{"compound": "Ag2CdGeS2Se2", "space_group": "Fmm2, no. 42", "method": "PBEsol+D3", "calculated electronic band gap [eV]": 0.18}
{"compound": "Sc4Pd2AuGa", "space_group": "R-3m", "method": "r2SCAN meta-GGA", "calculated electronic band gap [eV]": 0.00}
{"compound": "(010) YCuSTe surface", "space_group": "P21/c, no. 14", "system": "11.0 Å thick", "method": "HISS+SOC", "calculated electronic band gap [eV]": 1.27}
{"compound": "Ga2BAs2Sb", "space_group": "Imm2, no. 44", "method": "HSE06 hybrid DFT", "calculated electronic band gap [eV]": 1.28}
{"compound": "Ba3In2Bi4", "system": "(010)-oriented film, around 7 Å in thickness, indices relative to the ordered structure's axes, outermost In exchanged for Ga", "method": "HSE06 hybrid DFT", "calculated electronic band gap [eV]": 0.57}
{"compound": "Zr2Co3Ni3", "space_group": "Pmmm, no. 47", "method": "BEEF-vdW", "calculated electronic band gap [eV]": 0.00}
{"compound": "Ag3Cu", "system": "(110)-oriented film, ~8 Å thick ({100} of the parent cubic lattice), outermost Ag replaced by Au", "method": "HSE06 hybrid DFT", "calculated electronic band gap [eV]": 0.00}
{"compound": "(110) SrMnZrN3 surface", "space_group": "P21/m, no. 11", "system": "9.0 Å thick", "method": "HSE06 hybrid DFT", "calculated electronic band gap [eV]": 0.87}
{"compound": "ZrIr2Zn", "space_group": "Fm-3m", "method": "HSE12+SOC", "calculated electronic band gap [eV]": 0.00}
{"compound": "Zr3Mn3Ir3SiGe2", "space_group": "Imm2, no. 44", "method": "DFT (PBEsol)", "calculated electronic band gap [eV]": 0.40}
{"compound": "Rh2In3", "space_group": "P-3m1", "system": "(0001) surface, 5.5 Å film", "method": "TASK", "calculated electronic band gap [eV]": 0.00}
{"compound": "(110) CoGa2Al6 surface", "space_group": "Immm, no. 71", "system": "13.5 Å thick", "method": "HSE06 hybrid DFT", "calculated electronic band gap [eV]": 0.00}
{"compound": "(100) HfTiS4 surface", "space_group": "P21, no. 4", "system": "11.6 Å thick", "method": "DFT (PBEsol)", "calculated electronic band gap [eV]": 0.45}
{"compound": "RhGa4", "space_group": "P-421c", "system": "(001) surface, 9.7 Å film", "method": "HSE06 hybrid DFT", "calculated electronic band gap [eV]": 0.00}
{"compound": "Zr5NiPt2", "space_group": "P-4m2, no. 115", "method": "PBEsol+DMFT", "calculated electronic band gap [eV]": 0.00}
{"compound": "orthorhombic calcium titanate", "space_group": "Pnma, no. 62", "method": "DFT (PBEsol)", "calculated electronic band gap [eV]": 2.40, "experiment": "band gap 3.5 eV (perovskite, approximate)"}